DFT results

[DFT (PBE)] VTiSi4 [F222], (100) biaxial strain, ε = -1.2%: longest distance from Ti to its first shell of neighbours = 2.717 Å, strain normal to the (100) plane = 0.425 %
[DFT (PBEsol)] SnTiPb2O6 [Pmm2], (100) biaxial strain, ε = +1%: longest distance from Ti to its first shell of neighbours = 2.015 Å, strain normal to the (100) plane = -0.719 %